- LaSn₂ (space group Cmmm, No. 65): DFT-r2SCAN ρ 7.01 g/cm^3, E_hull (compound itself excluded from the hull) 15 meV/atom, cohesive energy (E_coh) 4.20 eV per atom, DOS at EF 0.44 per eV per atom
- Ti₂GaO (101̄1) (space group P6₃/mmc, No. 194): DFT-r2SCAN work function 3.7 eV